ThMnFe3P12 (space group R-3) by r2SCAN -> ρ_calc 5.74 g/cm3, E_compound − E_competing phases 25 meV/atom, crystal binding energy relative to isolated atoms 4.32 eV per atom, electronic DOS g(E_F) 0.08 per eV per atom
Ir5Rh3Sb8Se6S2 (space group R3, #146) by r2SCAN -> shear modulus 85 GPa, Young modulus 211 GPa